compound  case  method  remark  change in n-type Schottky barrier height (doped − undoped) [eV]
NiSi(001)/Si(001) interface with Co substituted for Ni  1.12×10¹⁴ per cm²  DFT-r2SCAN  an idealized interface; this method failed its lab check  -0.03
Sb in place of Si at the interface of NiSi(001) on Si(001)  1.12×10¹⁴ per cm²  DFT-HSE06  a lone dopant may differ; an idealized interface; the same calculation in r2SCAN failed its lab check  -0.22
Si→Se substitution at the Er3Si5(11-21)/Si(001) junction interface  1.69×10¹⁴ per cm²  DFT-HSE06  another sort of site lies lower; a coarse k-mesh; a lone dopant may differ; an idealized interface; the same calculation in r2SCAN failed its lab check  -0.33
Mg in place of In at the interface of Au(001) on InP(001)  0.72×10¹⁴ per cm²  DFT-r2SCAN  an idealized interface; this method failed its lab check on Si and Ge  0.09
Al(001) contact on Ge(001) with interfacial Ge replaced by S  1.55×10¹⁴ per cm²  DFT-r2SCAN  another sort of site lies lower; an idealized interface; this method failed its lab check  -0.08
interstitial hydrogen at the interface between C49-TiSi2(010) and Si(001)  1.69×10¹⁴ per cm²  DFT-HSE06  another sort of site lies lower; an idealized interface; the same calculation in r2SCAN failed its lab check  0.05
B-for-Si substitution at the interface of an Ti(0001) film on 4H-SiC(0001)  0.76×10¹⁴ per cm²  DFT-r2SCAN  an idealized interface; this method failed its lab check on Si and Ge  0.03
CoSi2/Si(001) contact with the sevenfold interface structure and S dopant atoms on interfacial Si sites  1.69×10¹⁴ per cm²  DFT-r2SCAN  another sort of site lies lower; a lone dopant may differ; an idealized interface; this method failed its lab check  -0.16
Ge→P substitution at the NiGe(101)/Ge(111) junction interface  1.79×10¹⁴ per cm²  DFT-r2SCAN  an idealized interface; this method failed its lab check  0.03
Se in place of Si at the interface of C54-TiSi2(311) on Si(111)  1.3×10¹⁴ per cm²  DFT-r2SCAN  an idealized interface; this method failed its lab check  -0.02
Mg dopant on the interfacial In site of the TiN(001)/InP(001) contact  0.72×10¹⁴ per cm²  DFT-r2SCAN  a nearly equal site gives another shift; the Fermi level reaches a band edge; an idealized interface; this method failed its lab check on Si and Ge  0.40
Cl as an interstitial at the interface of NiSi(212) on Si(001)  1.69×10¹⁴ per cm²  DFT-r2SCAN  another sort of site lies lower; an idealized interface; this method failed its lab check  -0.20
Pd/GaAs junction, Pd(001) on GaAs(001), with Si_Ga at the interface  1.56×10¹⁴ per cm²  DFT-HSE06  a coarse k-mesh; a lone dopant may differ; an idealized interface; the same calculation in r2SCAN failed its lab check on Si and Ge  -0.08
B_Si at the TiC(111)/4H-SiC(0001) interface  3.05×10¹⁴ per cm²  DFT-r2SCAN  a lone dopant may differ; an idealized interface; this method failed its lab check on Si and Ge  -0.14
Au/GaAs junction, Au(001) on GaAs(001), with Si_Ga at the interface  1.56×10¹⁴ per cm²  DFT-HSE06  a coarse k-mesh; a lone dopant may differ; an idealized interface; the same calculation in r2SCAN failed its lab check on Si and Ge  -0.18
interstitial chlorine at the interface between C49-TiSi2(010) and Si(001)  1.69×10¹⁴ per cm²  DFT-HSE06  another sort of site lies lower; a lone dopant may differ; an idealized interface; the same calculation in r2SCAN failed its lab check  0.22